First-principles data

1. monoclinic ZrO2 (P2_1/c), N–Sc complex (N_O–Sc_Zr), charge +1, spin 1/2, on the O site with 3 Zr at a mean 2.09 Å, about C1 symmetry, nucleus: Zr with 6 O at 2.06 to 2.27 Å and 1 N at 2.25 Å, 2.25 Å from the atom with the most spin: PBEsol on HSE06 geometries (remark: the isotropic part is numerically unsure by about 3 MHz; the isotropic part lacks core polarization) a_iso(⁹¹Zr) 9.09 MHz